With r2SCAN meta-GGA, we obtain for Ac3Ru4Ge13 (Pm-3n, no. 223) a density of 8.39 g/cc, an energy above the convex hull of competing phases of 149 meV per atom, a cohesive energy E_c of 4.66 eV atom⁻¹ and a density of states at the Fermi level of 0.47 per eV per atom.
With r2SCAN+rVV10, against HSE06's band edges, we obtain for the point defect Mg(Al) in MgAl2TeSeS2 (R3m, no. 160) a defect acceptor level above the valence band edge of 0.34 eV, an ionization energy of the deepest defect level, measured from the nearer band edge of 0.34 eV, a peak emission energy E_em of the defect of 1.40 eV and a classical carrier capture barrier ΔE_b of 0.64 eV.
Calculations on MnTi7O16 (Pmm2, no. 25) with r2SCAN meta-GGA (remark: the magnetic order is undecided) yield a total magnetic moment per atom of 0.12 Bohr magnetons per atom.
With r2SCAN meta-GGA, we obtain for the point defect He(i) in alpha-FeP4 (remark: in a cell of 30 atoms) an interstitial helium binding energy of -2.17 eV and a partial atomic volume of a single added He atom of 6.3 Å³.
Calculations on Gd(CN2)F (Pnma) with HSE06 hybrid DFT yield a calculated direct gap E_g^dir of 4.76 eV.
Calculations on KCu8Mg2InSi4Te4Se12 (Pm) (no spin) with r2SCAN meta-GGA yield a cell volume per atom of 23.7 Å³ per atom.
Calculations on a (10-10)-oriented surface of BaPtAu4 (P-6m2, no. 187) with r2SCAN meta-GGA yield a specific surface energy of 0.93 J/m2.
Calculations on ScAlO3 perovskite (Pnma) with r2SCAN0 yield an enthalpy of formation of -3.66 eV atom⁻¹.
Calculations on 1T-NbTe2 (P-3m1, no. 164) with optB86b-vdW yield a total magnetic moment per atom of 0.00 Bohr magnetons per atom.
With r2SCANh, we obtain for HfGe53 (F-43m, no. 216) a cell volume per atom of 22.9 Å³ per atom.
With r2SCAN meta-GGA, we obtain for orthorhombic LaInO3 (Pnma) a density of 7.12 g/cc, an energy above the convex hull of competing phases of -31 meV per atom and a cohesive energy E_c of 5.77 eV atom⁻¹.
Calculations on the point defect Vac(N)× in Sc8RhTi31N40 (P4/m, no. 83) (N-rich conditions) with r2SCAN meta-GGA yield a defect formation energy of 0.45 eV.
Calculations on ordered BeGe0.5Si0.5As2 (P2_1, no. 4) with r2SCAN+rVV10 yield a cell volume per atom of 19.2 Å³ per atom.
Calculations on Rb2Zn3O4 (C2/c, no. 15) with the study of doping limits (r2SCAN, against HSE06's band edges) yield a p-type Fermi level limit above E_v of 0.31 eV and an n-type doping limit below the conduction band minimum of -0.25 eV.
Calculations on a (01-15)-oriented surface of Ti14W4B4C17 (R-3m, no. 166) with r2SCAN meta-GGA yield a workfunction of 4.36 eV.
Calculations on LiTiTa3N5 (Pmm2, no. 25) with r2SCAN meta-GGA yield a bulk elastic modulus of 282 GPa.
Calculations on SnS (I-4, no. 82) with r2SCAN+rVV10 yield a shear modulus of elasticity of 14 GPa and a tensile modulus of 34 GPa. In the lab, SnS (Pnma) shows a shear modulus of 14.5 GPa (ultrasonic pulse echo) and a Young's modulus of 39.6 GPa (ultrasonic pulse echo).
With r2SCANh, we obtain for HfTa7V7WO40 (Cm) a cell volume per atom of 16.4 Å³ per atom.
Calculations on Ti3Fe3AlSb3 (Imm2, no. 44) with r2SCAN meta-GGA yield a bulk elastic modulus of 153 GPa.
With HSE06 hybrid DFT, we obtain for Ac3FeAl2O9 (P-3m1) a maximum atomic magnetic moment μ_max of 4.02 Bohr magnetons, a μ_0M_s of 0.00 T and a lowest energy among non-FM spin configurations, referenced to FM of -7 meV per magnetic atom.
With r2SCAN+rVV10, we obtain for InAlBi2 (I-42d) a calculated band gap of 0.00 eV.
Calculations on interstitial H in Y7Ni22 (Fm-3m) with r2SCAN meta-GGA yield an interstitial hydrogen binding energy of 1.07 eV, a partial atomic volume of a single added H atom of -1.5 Å³ and a Δμ_tot of the cell upon incorporation of a single H atom of -0.16 Bohr magnetons.
With r2SCAN meta-GGA, we obtain for BaAlSi (P6_3/mmc, no. 194) an enthalpy of formation of -0.47 eV atom⁻¹.
Calculations on KBa7Hf8N16 (P4mm) with r2SCAN meta-GGA yield a bulk elastic modulus of 107 GPa.